compound  space group  case  functional  remark  result
Pt (platinum)  No. 225  W substituting for Pt at the unstable stacking fault for 1/6[11-2] slip on (111)  r²SCAN  -  Bader charge of W (on the site nearest the fault plane) 1.52 e; distance from W to its nearest atom (on the site nearest the fault plane) 2.716 Å; Bader charge of W (far from the fault) 1.53 e; distance from W to its nearest atom (far from the fault) 2.729 Å; relaxation volume (far from the fault) 0.0 Å³
W(110), with half a layer of O in threefold hollows (2×1)  -  surface W atom (bonded to 2 O and 10 W, and to C of the adsorbate; 1.1 Å below the adsorbate-free surface's top heavy atom) beside the adsorbed product of the step AlMe3 → AlMe2* + Me*, coverage 0.88 per nm²  r²SCAN on r²SCAN+rVV10 geometries  the product may have lower forms  Bader charge of W (ground state) 0.76 e; Bader charge of W (with the core hole, counting its charge) 0.20 e